First-principles data

At the r2SCAN level, MgRh (C2/m) shows a computed band gap of 0.00 eV.
According to HSE06, ordered Hf0.5Ti0.5C (R-3m) has a computed band gap of 0.00 eV.
According to HSE06, I1 Pr3 S8 Si2 (C2/c) (remark: 4f levels left out) has a computed band gap of 3.53 eV.
At the HSE06 level, Cu3 F12 Li4 Pb1 (Im-3) shows a computed band gap of 4.91 eV.
According to r²SCAN+U, Cu2 F9 Pd1 Rb3 (C2) has a computed band gap of 1.72 eV.
At the HSE06 level, Br5 Fr2 Tl3 (C2/m) shows a computed band gap of 3.61 eV.
At the r²SCAN+rVV10 level, Cl6 K1 Pa1 Rb1 (P-31c) shows a computed band gap of 1.37 eV.
According to HSE06, C13H13BrN2O5 (P21) has a computed band gap of 3.35 eV.